Simulation summary

| Crystal | Case | Theory | Remark | Result |
|---|---|---|---|---|
| hydroxylated monoclinic ZrO$_2$(001) surface (7.5 bridging OH/nm²) | surface Zr atom (bonded to 7 O, and to N of the adsorbate; 1.4 Å below the adsorbate-free surface's top heavy atom) beside the adsorbed product of the step O-H* + Ta(NMe2)5 → O-Ta(NMe2)4* + HNMe2, adsorbed at an areal density of 0.93/nm² | HSE06 ΔSCF on r2SCAN+rVV10 geometries | its lab check passed, but had no case like this; the product may have lower forms; less sure for a transition metal in a compound | Zr 3d5/2 BE shift from the substrate signal 0.02 eV |
| OH-terminated amorphous SiO$_2$ (4.1 OH nm⁻²) | Zr atom (in C2H6NZr; bonded to N, and to 4 O of the surface) of the adsorbed product of the step O-H* + (O)2Zr(NMe2)2* → (O)3Zr(NMe2)* + HNMe2 (earlier: Zr(NMe2)4 binds at O-H and loses NMe2 as HNMe2, then the grafted group loses NMe2 as HNMe2 to another O-H), adsorbed at an areal density of 0.69/nm² | HSE06 ΔSCF on r2SCAN+rVV10 geometries | not checked against measurements; one small patch, and a learned potential made the glass; the surface is metastable, as it has a lower form; the product may have lower forms; less sure for a transition metal in a compound | Zr 3d5/2 binding energy shift referenced to Zr bonded to 4 N in gas-phase tetrakis(dimethylamido)zirconium 2.56 eV |